DFT results

TaNbC2 (space group P63/mmc); derived from Eliashberg theory (on r2SCAN's linear response, with PBEsol's spin-orbit correction); thermodynamic critical magnetic field at 0 K 0 mT